Simulation summary

| Formula | Symmetry | Functional | Result |
|---|---|---|---|
| C$_{12}$H$_{12}$GdNaO$_{12}$ | C222$_{1}$, no. 20 | r²SCAN+rVV10 | magnetic moment 0.18 μB/atom |
| C$_{26}$H$_{30}$O$_{10}$ | P$\bar{1}$, no. 2 | r²SCAN+rVV10 | number of 2p electrons per carbon atom in filled states 2.7; normalized first moment of the occupied C 2p projected density of states about the VBM -5.57 eV; number of 1s electrons per hydrogen atom in filled states 0.7; normalized first moment of the occupied H 1s projected density of states about the VBM -5.65 eV; number of 2p electrons per oxygen atom in filled states 4.3; normalized first moment of the occupied O 2p projected density of states about the VBM -4.57 eV |